* Pt$_{3}$Ag$_{4}$ in R3, $\mathrm{N_{i}}$ (q = 0) center, 28-atom cell, Ag-rich: LDA (remark: doubtful: it includes the strain energy of another functional's geometry) formation energy 1.03 eV
* Ti2Ir2In in P4/mbm, neutral Ir vacancy, 40-atom cell, from the pure elements: PET-OMat-S (machine-learned potential) formation energy 2.03 eV
* HfZr$_{2}$TaN$_{4}$ in P3m1, $\mathrm{Vac_{Ta}}$ (q = 0) center, 32-atom cell, from the pure elements: r2SCAN+SOC (remark: doubtful: it includes the strain energy of another functional's geometry) formation energy 2.57 eV
* Ti$_{4}$N$_{3}$ in I4/mmm, $\mathrm{Vac_{N}}$ (q = 0) center (site 1 of 2), 35-atom cell, Ti-rich: r2SCAN formation energy 0.21 eV